Simulation summary

| formula | symmetry | functional | formation energy [eV per atom] |
|---|---|---|---|
| Sr3Ag3Zn | #12 | r2SCAN | -0.28 |